DFT-HSE06 gives a tin dopant on an iron site (Sn_Fe) in cubic BaFeO3 (1 out of 8) an electronic DOS in a window of about ±0.4 eV centered on the Fermi energy of 0.118 states/eV per atom, a spin polarization near the Fermi level of 59.23 %, a net μ_spin per cell of 28 μ_B and a largest single-site spin moment (m_max) of 3.932 μ_B. r2SCAN+SOC predicts that La2Pd4AgSi3 (P-4m2, No. 115) has an electronic DOS in a window of about ±0.4 eV centered on the Fermi energy of 0.531 states/eV per atom. DFT-HSE06 gives an aluminum dopant on a silicon site (Al_Si) in ZrCoSi (Pnma, No. 62) (1 out of 8) an electronic DOS in a window of about ±0.4 eV centered on the Fermi energy of 0.448 states/eV per atom. DFT-HSE06 predicts that a neutral hafnium vacancy defect (Vac_Hf) (next to 2 Hf, 4 In and 8 Zn) in Hf2Zn3In (Fmmm, No. 69) (36-atom supercell) has an electronic DOS in a window of about ±0.4 eV centered on the Fermi energy of 0.399 states/eV per atom. rVV10 predicts that a tellurium dopant on a selenium site (Te_Se) (next to 2 Sn and 1 Ti) in TiSnSe4 (P2/c, No. 13) (dopant: Te, 6.25%) has an electronic DOS in a window of about ±0.4 eV centered on the Fermi energy of 0.406 states/eV per atom. DFT-PBEsol gives WGe2 (I4/mmm) an electronic DOS in a window of about ±0.4 eV centered on the Fermi energy of 0.273 states/eV per atom. DFT-r2SCAN predicts that rutile-type WO2 has an electronic DOS in a window of about ±0.4 eV centered on the Fermi energy of 0.275 states/eV per atom. r2SCAN+D3(BJ)-ATM gives MgIr2 (P63/mmc, No. 194) an electronic DOS in a window of about ±0.4 eV centered on the Fermi energy of 0.685 states/eV per atom. DFT-PBEsol predicts that a neutral Pd vacancy in Pd3In (P63/mmc) (24-atom cell) has an electronic DOS in a window of about ±0.4 eV centered on the Fermi energy of 0.747 states/eV per atom. MS-PBEl gives ZrPdNiSn (F-43m, No. 216) an electronic DOS in a window of about ±0.4 eV centered on the Fermi energy of 0.491 states/eV per atom. DFT-PBEsol predicts that a niobium dopant on a hafnium site (Nb_Hf) in Hf3ZrC2 (R-3m, No. 166) (1 out of 12) has an electronic DOS in a window of about ±0.4 eV centered on the Fermi energy of 0.538 states/eV per atom. HSE03 predicts that AgCu8In3 (P3m1, No. 156) has an electronic DOS in a window of about ±0.4 eV centered on the Fermi energy of 0.255 states/eV per atom. r2SCAN+D3(BJ) predicts that ZrNbSn2Se8 (Pm) has an electronic DOS in a window of about ±0.4 eV centered on the Fermi energy of 0.245 states/eV per atom. HSE06+D3(BJ) gives IrNi3Se8 (P-3m1, No. 164) an electronic DOS in a window of about ±0.4 eV centered on the Fermi energy of 0.238 states/eV per atom. DFT-HSE06 gives CaAg6Ga4 (P-6m2) an electronic DOS in a window of about ±0.4 eV centered on the Fermi energy of 0.299 states/eV per atom. DFT-HSE06 gives neutral magnesium on the scandium site (Mg_Sc) in MgSc2InN (P4/mmm, No. 123) (30-atom supercell) an electronic DOS in a window of about ±0.4 eV centered on the Fermi energy of 0.179 states/eV per atom. DFT-HSE06 predicts that Ca3Pd (Pnma, No. 62) has an electronic DOS in a window of about ±0.4 eV centered on the Fermi energy of 0.538 states/eV per atom. DFT-PBEsol gives a neutral carbon vacancy defect (Va_C) (site 1 of 6) in VSiC2 (P3m1, No. 156) (48-atom supercell) an electronic DOS in a window of about ±0.4 eV centered on the Fermi energy of 0.390 states/eV per atom. r2SCAN+D3(BJ) gives Ta4W8PS19Se4 (P1) an electronic DOS in a window of about ±0.4 eV centered on the Fermi energy of 0.383 states/eV per atom. BLYP gives VW5Mo6 (Immm, No. 71) an electronic DOS in a window of about ±0.4 eV centered on the Fermi energy of 0.545 states/eV per atom. DFT-HSE06 predicts that Pt3Cu7 (P-1) has an electronic DOS in a window of about ±0.4 eV centered on the Fermi energy of 0.260 states/eV per atom. DFT-r2SCAN gives Mg substituting for In in PdIn (Pm-3m) (1 in 16) an electronic DOS in a window of about ±0.4 eV centered on the Fermi energy of 0.318 states/eV per atom. AM05 predicts that CuAl2-type Ta2Ni (I4/mcm, No. 140) has an electronic DOS in a window of about ±0.4 eV centered on the Fermi energy of 0.937 states/eV per atom. DFT (LDA) predicts that neutral interstitial oxygen (O_i) in UPS (P4/nmm, No. 129) (24-atom supercell) has an electronic DOS in a window of about ±0.4 eV centered on the Fermi energy of 1.666 states/eV per atom, a spin polarization near the Fermi level of 54.31 %, a net μ_spin per cell of 15.05 μ_B and a largest single-site spin moment (m_max) of 1.734 μ_B. mTASK predicts that Pb substituting for Al in Ta2AlC MAX phase (P63/mmc) (1 in 8) has an electronic DOS in a window of about ±0.4 eV centered on the Fermi energy of 0.296 states/eV per atom. r2SCAN+SOC predicts that Ta3Si5C8 (Pm) has an electronic DOS in a window of about ±0.4 eV centered on the Fermi energy of 0.312 states/eV per atom. DFT-PBEsol gives a neutral iron vacancy defect (Vac_Fe) in FePtNi2 (I4/mmm, No. 139) (32-atom supercell) an electronic DOS in a window of about ±0.4 eV centered on the Fermi energy of 1.051 states/eV per atom, a spin polarization near the Fermi level of -46.16 %, a net μ_spin per cell of 34.13 μ_B and a largest single-site spin moment (m_max) of 2.981 μ_B. v2-sregTM gives RhPdGa (I4mm) an electronic DOS in a window of about ±0.4 eV centered on the Fermi energy of 0.654 states/eV per atom. DFT-r2SCAN predicts that a lead dopant on an indium site (Pb_In) (6-fold site) in a sheet of In3Se4 (1 out of 12) has an electronic DOS in a window of about ±0.4 eV centered on the Fermi energy of 0.181 states/eV per atom. MS1 gives Sr3Ca2Al5Sn (P-6m2) an electronic DOS in a window of about ±0.4 eV centered on the Fermi energy of 0.404 states/eV per atom. DFT-r2SCAN gives TiNi2Cu (Pmmn, No. 59) an electronic DOS in a window of about ±0.4 eV centered on the Fermi energy of 0.530 states/eV per atom. DFT-PBEsol gives Pt2Au2Cu3 (P-1) an electronic DOS in a window of about ±0.4 eV centered on the Fermi energy of 0.445 states/eV per atom.